Computed values

## SnHfS$_4$ (space group C2/m), -1.2% axial strain in the [001] direction
PBE+D3(BJ) results
strain energy per atom: 1.007 meV per atom
σ$_{uniaxial}$ (tensile > 0): -1.226 GPa